First-principles data

Task: estimate the DFT-r2SCAN result for a Ga atom (bonded to 4 O; 2.24 Å from the defect) at an O vacancy holding one H (charge +1; as H on metal; the missing O was bonded to 2 Ga and 1 Zn; nearest metals Zn at 2.2 Å, Ga at 2.2 Å, Ga at 2.4 Å, Zn at 2.8 Å and Ga at 3.2 Å) in am-InGaZnO$_4$ (remark: such values missed their lab check; a learned potential made the glass).
Answer: ⁷¹Ga QCC (C_Q) -21.3 MHz and quadrupolar asymmetry parameter η$_Q$ 0.88